Calculated properties

[r2SCAN] Sn₂Au₃Pd₄ in C2/m, #12: density of states within about 0.2 eV of the Fermi level = 0.295 states/eV per atom
[HISS] (001)-oriented CoMg₄ surface in C2/c, #15, film 15.6 angstroms in thickness: density of states within about 0.2 eV of the Fermi level = 0.342 states/eV per atom, spin polarisation near the Fermi level = 6.56 %, largest spin moment on one atom = 1.881 μB
[PBEsol] Sn₄Au₃, slab cut parallel to the (100) plane, thickness t ≈ 8 Å (ordered-cell indices), Ge substitution at the outermost Sn sites (remark: doubtful): density of states within about 0.2 eV of the Fermi level = 0.341 states/eV per atom
[HISS] (0001)-oriented Zn₂IrGe surface in P6₃/mmc, #194, film 8.2 angstroms in thickness: density of states within about 0.2 eV of the Fermi level = 0.188 states/eV per atom
[PBEsol] (112̄0)-oriented Nb₂BAs surface in P6₃/mmc, #194, film 5.0 angstroms in thickness: density of states within about 0.2 eV of the Fermi level = 0.469 states/eV per atom
[PBEsol] (010)-oriented Al₅Co₆Nb surface in Cmmm, #65, film 18.3 angstroms in thickness: density of states within about 0.2 eV of the Fermi level = 0.678 states/eV per atom, largest spin moment on one atom = 0.000 μB
[r2SCAN] SnAg₅ in C2/m, #12: density of states within about 0.2 eV of the Fermi level = 0.235 states/eV per atom
[PBEsol] (101̄0)-oriented FeTaB surface in P6̄2m, #189, film 15.3 angstroms in thickness: density of states within about 0.2 eV of the Fermi level = 0.572 states/eV per atom, spin polarisation near the Fermi level = 1.63 %, largest spin moment on one atom = 0.788 μB